crystal, functional, remark, "desorption rate constant at 200 °C, log10(k/s⁻¹)", "desorption rate constant at 300 °C, log10(k/s⁻¹)", "desorption rate constant at 400 °C, log10(k/s⁻¹)"
NiCp2 adsorbed on Ni/Si-terminated NiSi(010) (axes b < a < c), detailed balance with unit sticking on RPBE//rev-vdW-DF2, the same calculation in rev-vdW-DF2 missed its lab check on binding energies, 9.9, 11.5, 12.5
CH3NCH2 adsorbed on Si-terminated HfSi(210) (axes b < c < a), detailed balance with unit sticking on optB88-vdW//rev-vdW-DF2, the same calculation in rev-vdW-DF2 missed its lab check on binding energies, 1.0, 4.0, 6.0
MoOI adsorbed on Mo(110), detailed balance with unit sticking on rev-vdW-DF2, this method missed its lab check on binding energies, -50.2, -38.2, -29.8
Si-terminated hexagonal MoSi2(10-11) with adsorbed HI, detailed balance with unit sticking on rev-vdW-DF2, "this method missed its lab check on binding energies; some starts fell apart, so it may be short-lived", 11.5, 11.9, 12.3
Ti(C6H6)2 on Si-terminated C54-TiSi2(111), detailed balance with unit sticking on optB88-vdW//rev-vdW-DF2, the same calculation in rev-vdW-DF2 missed its lab check on binding energies, 6.0, 7.9, 9.2
CH3OH(ads) on PtSi(011) (b < a < c setting) with outermost Si layer, detailed balance with unit sticking on rev-vdW-DF2, this method missed its lab check on binding energies, 8.5, 9.8, 10.7
Al(CH3)2Cl on the Al/Ni-terminated (110) surface of NiAl, detailed balance with unit sticking on optB88-vdW//rev-vdW-DF2, the same calculation in rev-vdW-DF2 missed its lab check on binding energies, 5.1, 7.2, 8.6
RuO4 adsorbed on Ru(10-15), detailed balance with unit sticking on r2SCAN+rVV10//rev-vdW-DF2, the same calculation in rev-vdW-DF2 missed its lab check on binding energies, -60.6, -47.0, -37.5
SiClI3 adsorbed on Si-terminated ZrSi2(021) (axes c < a < b), detailed balance with unit sticking on optB88-vdW//rev-vdW-DF2, "the same calculation in rev-vdW-DF2 missed its lab check on binding energies; some starts fell apart, so it may be short-lived", 7.1, 8.7, 9.7
HF adsorbed on Al-terminated γ-TiAl(110), detailed balance with unit sticking on optB88-vdW//rev-vdW-DF2, "the same calculation in rev-vdW-DF2 missed its lab check on binding energies; some starts fell apart, so it may be short-lived", 11.0, 11.4, 11.6
CH3F/Ir(111), detailed balance with unit sticking on rev-vdW-DF2, this method missed its lab check on binding energies, 12.3, 12.5, 12.6
CO adsorbed on (10-11)-oriented ε-TaN terminated by nitrogen atoms, detailed balance with unit sticking on rev-vdW-DF2, this method missed its lab check on binding energies, -3.5, 0.1, 2.5